At the DFT-r2SCAN level, Pt6HfY in No. 166 shows a cell volume per atom of 16.6 Å^3/atom.
At the DFT-r2SCAN level, Al4O5 in No. 15 shows a formation energy per atom of -2.91 eV/atom.
According to derived from the RPA on the volume (on r2SCAN's orbitals), IrTh3H4O4 in No. 38 has a density (RPA) of 11.04 g/cc.
According to r2SCAN+rVV10, Ru2BiO5 in No. 4 has a cell volume per atom of 12.4 Å^3/atom.